DFT results

* Zr₂Si/Si(110), with segregated C: r2SCAN with HSE06 band edges (remark: this method failed its lab check) electron barrier 0.35 eV, hole barrier 0.77 eV
* TiP/AlGaN₂(0001): r2SCAN with HSE06 band edges (remark: this method failed its lab check) electron barrier 0.94 eV, hole barrier 3.24 eV
* Pd(111)/β-silicon nitride-type Si₃N₄(101̄0): r2SCAN+rVV10 with HSE06 band edges electron barrier 3.96 eV
* Zr₅Si₃/GaN(0001̄): r2SCAN with HSE06 band edges (remark: this method failed its lab check) electron barrier 0.67 eV, hole barrier 2.49 eV
* Cr(110)/NaCl(110): r2SCAN+rVV10 with HSE06 band edges electron barrier 1.79 eV
* ScRh/AlN(0001̄): r2SCAN with HSE06 band edges (remark: this method failed its lab check) electron barrier 2.62 eV, hole barrier 2.98 eV
* Si₀.₆Y₀.₄O₁.₈ on 3C-SiC: r2SCAN with hybrid band edges (remark: a learned potential made the glass; this method failed its lab check) electron barrier 3.147 eV, hole barrier 2.241 eV
* Fd3̄m PrPt₂(100) deposited on P4/nmm Ba₂OTe(001): r2SCAN+rVV10 with HSE06 band edges (remark: this method failed a lab check: a barrier's change between two metals on one substrate; 4f levels left out) electron barrier 0.43 eV, hole barrier 1.99 eV